First-principles data

We ran DFT (PBEsol) on dysprosium arsenate (DyAsO4) (space group I41/amd) and found that its max. atomic spin moment ms is 4.851 μ_B, its average DOS within approximately ±0.4 eV of the Fermi level is 0.942 states/eV per atom and its spin polarization ratio near the Fermi energy is -100 %.

We ran HSE06 hybrid DFT on Fe2SeSi (space group Cmcm) and found that its max. atomic spin moment ms is 3.209 μ_B.

When Gd2KRbS2Se2 (space group Pm) (2 + 2 superlattice) is calculated with LC-ωPBE, the max. atomic spin moment ms is 6.992 μ_B.

When MnMo2O8Zn (space group P2) (1 + 1 superlattice) is calculated with r2SCAN meta-GGA, the max. atomic spin moment ms is 4.364 μ_B.

We ran TM on a 2D form of chromium sulfide chloride (CrSCl) and found that its max. atomic spin moment ms is 2.967 μ_B.

When rubidium tetrachloromanganate(II) (Rb2MnCl4) (space group I4/mmm) is calculated with DFT-LDA (remark: not the ground state), the max. atomic spin moment ms is 4.284 μ_B, the magneto-crystalline anisotropy energy per atom (positive values indicate an easy axis) is -0.004 meV per atom, the MAE per unit volume (positive for easy-axis anisotropy) is -0.025 MJ/m³ and the orbital magnetic moment μL of the most magnetic species is 0.005 μ_B. In the lab, Rb2MnCl4 (I4/mmm) shows an ordered moment of 4.4 μB (tetragonal, for Mn, 4.2 K).

When AmOCl (space group P4/nmm) is calculated with r2SCAN meta-GGA, the max. atomic spin moment ms is 6.015 μ_B.